Simulation summary

Crystal; System; Method; Remark; net GPC (Ir, 300 °C) [atoms/nm²]
thermal ALD of Ir on Ir(111) from Ir(acac)3, then HCHO; doses: 10 Pa for 2 s then 100 Pa for 10 s, with 5 s purges, acac: acetylacetonate; a mean-field microkinetic model on rev-vdW-DF2 (worse than guessing on published processes); "this model missed its lab check; the model has no sink for the precursor's carbon, so any that stays limits growth; self-limited growth, with solid C favoured"; 0.41